Simulation summary

Calculations on a neutral Ga vacancy (V(Ga)) in hexagonal gallium nitride (36-atom supercell) with GGA-PBEsol (remark: doubtful: the moment doesn't fit the electron count, so bands are partly filled on this k-mesh) yield a total spin moment per cell of 1.417 μB and a maximum local spin moment of 0.461 μB.